Simulation summary

crystal  system  theory  remark  minimum segregation energy over all sites, relative to an interstitial site in bulk W (negative if bound) [eV]
O-doped Σ5 (210)[001] symmetric tilt grain boundary of bcc W  area per solute atom of 0.90 nm²  r²SCAN  this method missed its lab check  -3.41